crystal & space group & system & theory & product of bulk resistivity and electron mean free path for current along a, with constant mean free path [×10⁻¹⁶ Ω m²] & (ρ₀λ)_b, constant mean free path [×10⁻¹⁶ Ω m²] & resistivity–mean free path product for transport along c, constant-λ approximation [×10⁻¹⁶ Ω m²] & ρλ product (constant mean free path, from the direction-averaged conductivity) [×10⁻¹⁶ Ω m²] \\
\hline
Ca3Pd & Pnma & r2SCAN structure, axes c < a < b & HSE06 hybrid DFT & 24.1 & 29.5 & 22.6 & 25.1 \\